compound	space group	theory	absorption of a small sphere in water (400 to 700 nm) [μm²/μm³]	absorption of a small sphere in water (700 to 1350 nm) [μm²/μm³]
Sr2P	R-3m	r2SCAN+rVV10	15	8.1